First-principles data

| Crystal | Symmetry | Functional | Remark | Formation energy [eV/atom] | observed |
|---|---|---|---|---|---|
| hexagonal tin(IV) selenide | P6_3/mmc, hexagonal | r²SCAN+rVV10 | doubtful: it includes the strain energy of another functional's geometry | -0.18 | SnSe2 (P-3m1): formation enthalpy = -125 kJ/mol (298 K) |
| tetragonal Li2PbSnS2Se2 | P-42_1m, tetragonal | r²SCAN+rVV10 | doubtful: it includes the strain energy of another functional's geometry | -0.94 | - |
| tetragonal divanadium nitride | I4_1/amd, tetragonal | MACE-MPA-0 (machine-learned potential) | - | -0.87 | V2N (P-31m): formation enthalpy = -264.5 kJ/mol (298 K) |
| cubic YGaBr6 | Fm-3m, cubic | r²SCAN | - | -1.42 | - |
| monoclinic Y6ScAlN8 | P2/m, monoclinic | r²SCAN | - | -1.86 | - |
| monoclinic VZnCd2In3 | C2/m, monoclinic | HSE | doubtful: it includes the strain energy of another functional's geometry | 0.14 | - |
| tetragonal Co2NiIn | P4/mmm, tetragonal | r²SCAN | - | 0.13 | - |
| trigonal CsHgGaF6 | P312, trigonal | r²SCAN | - | -2.53 | - |
| tetragonal NbPt6Sn | P4/mmm, tetragonal | r²SCAN+rVV10 | doubtful: it includes the strain energy of another functional's geometry | -0.53 | - |
| trigonal Mg2Zn4S5Te | P3, trigonal | r²SCAN | - | -1.11 | - |
| La2Rh4FeAs3 | P-4m2 | AM05 | doubtful: it includes the strain energy of another functional's geometry | -0.84 | - |
| orthorhombic Ti4MoCo | Cmmm, orthorhombic | GGA-PBEsol | - | -0.17 | - |
| MgHg3Se2Te2 | Cmmm | BEEF-vdW | - | -0.15 | - |
| tetragonal Cr4IrCoSi2 | P-4m2, tetragonal | r²SCAN | doubtful | -0.16 | - |
| Ba2Zn7Sn | P-4m2 | r²SCAN | - | -0.26 | - |
| tetragonal Mo4Ru2NiAl9 | P4mm, tetragonal | BEEF-vdW | - | -0.24 | - |